Calculated properties

| compound | case | method | remark | hafnium 4f7/2 core-electron binding energy shift (ΔCEBE) from the same level in the substrate [eV] | Hf 4f7/2 CLS in the initial-state approximation, relative to the substrate peak [eV] | screening component of the substrate-referenced hafnium 4f7/2 binding-energy shift [eV] |
|---|---|---|---|---|---|---|
| bare (001) surface of monoclinic HfO2 | surface Hf atom (bonded to 6 O, and to F of the adsorbate; 1.0 Å below the adsorbate-free surface's top heavy atom; one of 2 alike) beside intact adsorbed MoF6, coverage = 0.95/nm2 | r2SCAN ΔSCF on r2SCAN+rVV10 geometries | its lab check passed, but had no case like this; the surface is metastable, as it has a lower form; partly dissociated, with a bond stretched by over 18%; at best metastable, as a reacted form is lower; a bond of the surface opens; less sure for a transition metal in a compound | -0.01 | -0.17 | 0.16 |